Formula & Symmetry & Case & Method & Remark & Result \\
\hline
monoclinic ordered Ba0.25Sr0.25Ca0.5S2 & P2 & - & SOGGA & - & V/N 24.3 A^3/atom \\
tetragonal ordered Mg0.5Zn0.5Se & I-42d & - & HSE & - & formation energy from the elements -1.13 eV atom⁻¹ \\
trigonal Pt3S2Se4 & P-3m1 & - & HSE06+D3(BJ) & doubtful: it relaxed to a cell whose proportions differ from the given one's by over 8% & bulk modulus B_0 70 GPa \\
Al2PSb & C2/m & - & HSE12s & - & DOS within ~0.2 eV of E_F 0.304 states/eV per atom; ⟨v_F⟩ 9.876 10⁵ m/s \\
MgAg2SiTe4 & I-42m & -3% biaxial strain in the (100) plane, other dimensions held & SG4 & - & computed energy gap 0.69 eV \\
CsK3Ag2As2 & Pm & - & r²SCAN & - & highest Γ-point phonon frequency of the simulation cell 219.8 cm^-1; alloy formation enthalpy from the Cmcm parent compounds Cs2AgAs and K2AgAs 17.26 meV atom⁻¹ \\
monoclinic MgSnPbAs2 & Cm & - & r²SCAN & - & V/N 25.7 A^3/atom \\
rhombohedral Ba2SrRuSe6 & R-3 & - & GGA-PBEsol & - & V/N 27.8 A^3/atom \\
trigonal BeS & P-3m1 & -3% equibiaxial strain in (0001), other strain components zero & SevenNet-0+D3(BJ) (machine-learned potential) & - & minimum optical phonon frequency ω_min at the Γ point (imaginary modes negative) 167.4 cm^-1 \\
triclinic ordered BeZn1.5Cd0.5Se1.5S0.5Te & P1 & - & HSE & - & V/N 23.0 A^3/atom \\
cubic ordered Zn0.25Cd0.75S & P-43m & - & r²SCAN & - & computed energy gap 1.74 eV \\
cubic MgSO4 & F-43m & - & RPA@r2SCAN & - & energy relative to the Cmcm phase 97.00 meV atom⁻¹ \\